* diamond cubic silicon, defect pair of Te on a lattice site and Sn on a lattice site, charge +1, spin 1/2, about C3v symmetry, nucleus: Si with 4 Si at 2.35 to 2.36 Å, 5.74 Å from the atom with the most spin, mean of 3 alike: DD-PBE0 on HSE06 geometries (remark: probably depends on the cell's size) net spin on the atom (in its Voronoi cell) 0.004 electrons
* monoclinic zirconia, defect pair of substitutional Sc on the Zr site and substitutional C on the O site, charge +1, spin 1, on the O site with 3 Zr at a mean 2.09 Å, about C1 symmetry, nucleus: Zr with 6 O at 2.04 to 2.33 Å and 1 C at 2.46 Å, 2.46 Å from the atom with the most spin: HSE06 hybrid DFT net spin on the atom (in its Voronoi cell) 0.090 electrons, net s spin on the atom (in its PAW sphere) 0.013 electrons, net p spin on the atom (in its PAW sphere) 0.005 electrons, net d spin on the atom (in its PAW sphere) 0.050 electrons, net f spin on the atom (in its PAW sphere) 0.002 electrons
* HfSiO4 (I41/amd), F on O's site next to interstitial H, charge +1, spin 1/2, about C1 symmetry, nucleus: F with 1 Si at 1.70 Å and 2 Hf at 2.28 to 2.60 Å, part of the defect, 2.01 Å from the atom with the most spin: HSE06 hybrid DFT (remark: this charge is never the stable one) net spin on the atom (in its Voronoi cell) 0.057 electrons, net s spin on the atom (in its PAW sphere) 0.004 electrons, net p spin on the atom (in its PAW sphere) 0.047 electrons
* rutile tin dioxide, defect pair of substitutional Zn on the Sn site and substitutional N on the O site, charge +2, spin 1/2, about C1 symmetry, nucleus: Sn with 6 O at 2.02 to 2.14 Å, 3.18 Å from the atom with the most spin: DD-PBE0 on HSE06 geometries net spin on the atom (in its Voronoi cell) 0.000 electrons
* baddeleyite-type hafnium oxide, defect pair of a vacancy on the O sublattice and substitutional Ba on the Hf site, charge -1, spin 1/2, on the O site with 3 Hf at a mean 2.08 Å, about C1 symmetry, nucleus: Hf with 6 O at 2.07 to 2.19 Å, with the most spin: DD-PBE0 on HSE06 geometries net spin on the atom (in its Voronoi cell) 0.290 electrons
* 4H-silicon carbide, substitutional Rh on the Si site, 4H polytype, charge 0, spin 1/2, on the hexagonal site of Si, about Cs symmetry, nucleus: Si with 4 C at 1.87 to 1.89 Å, 3.12 Å from the atom with the most spin, mean of 2 alike: r2SCAN on HSE06 geometries net spin on the atom (in its Voronoi cell) 0.022 electrons
* 3C-gallium phosphide, defect pair of a vacancy on the Ga sublattice and substitutional Si on the Ga site, charge 0, spin 1, about Cs symmetry, nucleus: P with 1 Si at 2.23 Å and 2 Ga at 2.38 Å, 3.69 Å from the atom with the most spin: DD-PBE0 on HSE06 geometries net spin on the atom (in its Voronoi cell) 0.070 electrons
* anatase (titanium dioxide), substitutional vanadium on the Ti site, charge 0, spin 1/2, about Cs symmetry, nucleus: Ti with 6 O at 1.90 to 1.99 Å, 3.77 Å from the atom with the most spin, mean of 2 alike: DD-PBE0 on HSE06 geometries net spin on the atom (in its Voronoi cell) 0.006 electrons
* hexagonal La2O3 (P-3m1), F on O's site next to a vacancy of O, charge -1, spin 1, on the O site with 6 La at a mean 2.73 Å and the O site with 4 La at a mean 2.39 Å, about Cs symmetry, nucleus: La with 7 O at 2.36 to 2.78 Å, 5.37 Å from the atom with the most spin, mean of 2 alike: DD-PBE0 on HSE06 geometries net spin on the atom (in its Voronoi cell) 0.021 electrons
* ZB gallium arsenide, defect pair of H at an interstitial site and substitutional O on the As site, charge +1, spin 1/2, about Cs symmetry, nucleus: Ga with 1 H at 2.26 Å and 3 As at 2.43 to 2.45 Å, with the most spin: PBEsol on HSE06 geometries (remark: this charge is never the stable one) net spin on the atom (in its Voronoi cell) 0.249 electrons
* ordered Hf₀.₅Zr₀.₅O₂ (Pc, #7), defect pair of a vacancy on the Zr sublattice and substitutional W on the Hf site, polar orthorhombic phase, Hf and Zr in alternate (001) planes, charge -1, spin 1/2, about C1 symmetry, nucleus: Zr with 7 O at 2.04 to 2.31 Å, 3.22 Å from the atom with the most spin: r2SCAN on HSE06 geometries (remark: this charge is never the stable one) net spin on the atom (in its Voronoi cell) -0.003 electrons
* zinc-blende SiGe (F-43m), Fe on Si's site, an ordered alloy, charge -1, spin 5/2, about Td symmetry, nucleus: Si with 4 Ge at 2.39 to 2.40 Å, 3.93 Å from the atom with the most spin, mean of 12 alike: DD-PBE0 on HSE06 geometries (remark: the ground state is unsure) net spin on the atom (in its Voronoi cell) 0.033 electrons